Calculated properties

Pt2GeSi2 (P21/m), (010) surface, 7.2 Å film by PBEsol -> work function Φ 4.7 eV
FeH3Na(11-20) surface (No. 194), film thickness 5.0 Å by PBEsol -> density of states N(E) averaged over approximately EF ± 0.2 eV 0.451 states/eV per atom, electron spin polarization in an energy window around EF -66.14 %, largest local spin magnetic moment μ_spin 1.598 μ_B
CsIn2O2Rb(010) surface (No. 8), film thickness 5.3 Å by HSE03+SOC (remark: doubtful: the cells may differ in a second way, such as a distortion that only some of them made, so their differences needn't come from the stated change) -> electron affinity (EA) 2.0 eV
Ag3Au2(10-11) surface (No. 166), film thickness 9.9 Å by HSE06 -> work function Φ 4.4 eV